Computed values

At the PBE0-D3(BJ) level, the gas-phase reaction Zr(NMe2)3(OPh) → Zr(NMe2)3 + OPh shows a Zr-O bond distance to the departing ligand in the reactant complex of 1.984 angstrom, a cumulative Wiberg-Mayer bond order of the leaving ligand to the remaining fragment of 0.78, a relaxed force constant (1/compliance constant) of the scissile bond of 270 N/m, a net Bader charge on the leaving group in the reactant of -0.73 e and an electronic dissociation energy to unrelaxed fragments of 458 kJ mol⁻¹.
According to PBE0-D3(BJ), the gas-phase reaction ZrCp2(OEt)2 → ZrCp2(OEt) + OEt has a Zr-O bond distance to the departing ligand in the reactant complex of 1.958 angstrom, a cumulative Wiberg-Mayer bond order of the leaving ligand to the remaining fragment of 0.93, a relaxed force constant (1/compliance constant) of the scissile bond of 251 N/m, a net Bader charge on the leaving group in the reactant of -0.66 e and an electronic dissociation energy to unrelaxed fragments of 443 kJ mol⁻¹.
At the PBE0-D3(BJ) level, the gas-phase reaction ZrCl4(OMe2) → ZrCl4 + Me2O shows a Zr-O bond distance to the departing ligand in the reactant complex of 2.377 angstrom, a cumulative Wiberg-Mayer bond order of the leaving ligand to the remaining fragment of 0.25, a relaxed force constant (1/compliance constant) of the scissile bond of 61 N/m, a net Bader charge on the leaving group in the reactant of 0.04 e and an electronic dissociation energy to unrelaxed fragments of 109 kJ mol⁻¹.
At the PBE0-D3(BJ) level, the gas-phase reaction Zr(OH)4 → Zr(OH)3 + OH shows a Zr-O bond distance to the departing ligand in the reactant complex of 1.932 angstrom, a cumulative Wiberg-Mayer bond order of the leaving ligand to the remaining fragment of 0.97, a relaxed force constant (1/compliance constant) of the scissile bond of 270 N/m, a net Bader charge on the leaving group in the reactant of -0.68 e and an electronic dissociation energy to unrelaxed fragments of 543 kJ mol⁻¹.
At the PBE0-D3(BJ) level, the gas-phase reaction ZrCl3(OPh) → ZrCl3 + OPh shows a Zr-O bond distance to the departing ligand in the reactant complex of 1.881 angstrom, a cumulative Wiberg-Mayer bond order of the leaving ligand to the remaining fragment of 1.08, a relaxed force constant (1/compliance constant) of the scissile bond of 431 N/m, a net Bader charge on the leaving group in the reactant of -0.57 e and an electronic dissociation energy to unrelaxed fragments of 457 kJ mol⁻¹.
At the PBE0-D3(BJ) level, the gas-phase reaction ZrCl2(OiPr)2 → ZrCl2(OiPr) + OiPr shows a Zr-O bond distance to the departing ligand in the reactant complex of 1.884 angstrom, a cumulative Wiberg-Mayer bond order of the leaving ligand to the remaining fragment of 1.10, a relaxed force constant (1/compliance constant) of the scissile bond of 417 N/m, a net Bader charge on the leaving group in the reactant of -0.58 e and an electronic dissociation energy to unrelaxed fragments of 516 kJ mol⁻¹.
According to PBE0-D3(BJ), the gas-phase reaction ZrF(OH)3 → ZrF(OH)2 + OH has a Zr-O bond distance to the departing ligand in the reactant complex of 1.921 angstrom, a cumulative Wiberg-Mayer bond order of the leaving ligand to the remaining fragment of 1.00, a relaxed force constant (1/compliance constant) of the scissile bond of 313 N/m, a net Bader charge on the leaving group in the reactant of -0.67 e and an electronic dissociation energy to unrelaxed fragments of 548 kJ mol⁻¹.
According to PBE0-D3(BJ), the gas-phase reaction Zr(CF3)(OMe)3 → Zr(CF3)(OMe)2 + OMe has a Zr-O bond distance to the departing ligand in the reactant complex of 1.906 angstrom, a cumulative Wiberg-Mayer bond order of the leaving ligand to the remaining fragment of 1.03, a relaxed force constant (1/compliance constant) of the scissile bond of 402 N/m, a net Bader charge on the leaving group in the reactant of -0.62 e and an electronic dissociation energy to unrelaxed fragments of 514 kJ mol⁻¹.